Computed values

Nb substituting for W (next to 4 Mo and 4 W) in Ta2W3Mo2 (space group Fmm2) (16.7% Nb) was studied in GGA-PBE, where its average DOS within approximately ±0.4 eV of the Fermi level equals 0.560 states/eV per atom. Within GGA-PBEsol, neutral Li in an interstitial position (Li_i) in Zn2GeO4 (zinc germanate) (space group I-42d) (supercell of 28 atoms) is found to have a largest displacement of a host atom of 0.247 Å.